DFT results

When MoO2Cl2 adsorbed on a full inhibitor layer of (dimethylamino)dimethyl(3,3,3-trifluoropropyl)silane (bound by SiMe2(C2H4CF3)(NMe2) + H* → SiC5H10F3* + C2H7N; 2.1 per nm²), less one molecule per cell, on amorphous SiO2 with 4.1 OH per nm² (1.45 nm² cell) is calculated with transition-state theory on HSE06-D3(BJ)//r²SCAN+rVV10 (remark: not checked against measurements; one patch of a glass that a learned potential made; the slab has a lower form; with estimated vibrations), the Arrhenius activation energy of molecular desorption (400 °C) is 0.87 eV, the log10 of the rate constant of molecular desorption in s⁻¹ (250 °C) is 10.4 and the log10 of the rate constant of molecular desorption in s⁻¹ (400 °C) is 12.3.